DFT results

Task: estimate the rev-vdW-DF2 result for the reaction Ru(EtCp)(dmpd)* → Ru(cyclo[C(CHCH3)CHCHCHCH])(dmpd)* + H* on Ru(10-11) (dmpd: 2,4-dimethylpentadienyl) (remark: this method missed its lab check).
Answer: activation barrier relative to the adsorbed reactant 0.34 eV and transition-state energy referenced to the vapor-phase reactant -1.46 eV

Q: What does rev-vdW-DF2 give for the reaction Ni(EtCp)2* → Ni(cyclo[C(CHCH3)CHCHCHCH])(EtCp)* + H* on Si-terminated NiSi2(111) (remark: this method missed its lab check)?
A: The activation barrier relative to the adsorbed reactant is 0.62 eV and the transition-state energy referenced to the vapor-phase reactant is -0.94 eV.

Q: What does r²SCAN+rVV10//rev-vdW-DF2 give for BH2(ads) → BH(ads) + H(ads) on the Rh(111) surface (remark: the same calculation in rev-vdW-DF2 missed its lab check; the slab's lower magnetic state isn't used)?
A: The activation barrier relative to the adsorbed reactant is 0.01 eV.

Q: What does r²SCAN+rVV10//rev-vdW-DF2 give for Mo(CH2CHCH2)(CO)2* → Mo(CH2CHCH2)(CO)* + CO* on Mo(321) (remark: the same calculation in rev-vdW-DF2 missed its lab check; the saddle has no imaginary mode on a rigid slab)?
A: The activation barrier relative to the adsorbed reactant is 0.53 eV.

Task: estimate the optB88-vdW//rev-vdW-DF2 result for bond cleavage in C2H4* yielding CH2CH* and H* on the Mo/N-terminated (001) facet of β-phase Mo2N (remark: the same calculation in rev-vdW-DF2 missed its lab check).
Answer: activation barrier relative to the adsorbed reactant 0.59 eV and transition-state energy referenced to the vapor-phase reactant -0.82 eV

Q: What does optB88-vdW//rev-vdW-DF2 give for surface decomposition of Ta(CH3)2* to Ta(CH2)(CH3)* + H* on the Si termination of TaSi2(10-12) (remark: the same calculation in rev-vdW-DF2 missed its lab check; the barrier may be too low, as DFT didn't follow the whole path)?
A: The activation barrier relative to the adsorbed reactant is 0.81 eV.

Q: What does rev-vdW-DF2 give for the surface reaction CH3C(CH)CH3* → CH3C(C)CH3* + H* on the Al-terminated γ-TiAl(110) surface (remark: this method missed its lab check)?
A: The activation barrier relative to the adsorbed reactant is 0.37 eV.

Q: What does rev-vdW-DF2 give for decomposition of adsorbed CH2CCHCCH to adsorbed CH2CCHC and adsorbed CH on Ni/Si-terminated NiSi(111) (remark: this method missed its lab check; the saddle has no imaginary mode on a rigid slab; a much lower path may exist)?
A: The activation barrier relative to the adsorbed reactant is 2.04 eV and the transition-state energy referenced to the vapor-phase reactant is -2.34 eV.